Computed values

- amorphous-phase InGaZnO$_{4}$, O atom (bonded to 1 In, 1 Ga and 1 Zn; 1.59 Å from the defect) at an O vacancy holding two H (charge +2; as one H on metal and a hydroxyl; the missing O was bonded to 2 In, 1 Ga and 1 Zn; nearest metals Ga at 2.0 Å, In at 2.2 Å, Zn at 2.5 Å, In at 2.5 Å and Zn at 3.2 Å): HSE06 on r2SCAN geometries (remark: such values missed their lab check; a learned potential made the glass; the sign means little, as η is near 1) ¹⁷O quadrupolar coupling constant C_Q -3.87 MHz